Calculated properties

Calculations on PtCu3 (space group I4/mmm) with PBEsol yield a reflectivity at 589 nm of 65.73 %, an index of refraction at 589 nm of 2.239, an extinction coefficient at 589 nm of 3.955 and an extinction coefficient at 193 nm of 1.746.

With PET-OMat-S (machine-learned potential), we obtain for SrMgBi (space group I4/mmm) a V/N of 31.8 A^3/atom.